r2SCAN predicts that Cr at the Σ11 (113)[1-10] symmetric tilt grain boundary in fcc Cu (substituting on the most compressed Cu site, one solute atom per 0.85 nm²) (remark: this method missed its lab check) has a ΔE_seg (bulk Cu substitutional reference, negative = exothermic segregation) of 0.05 eV.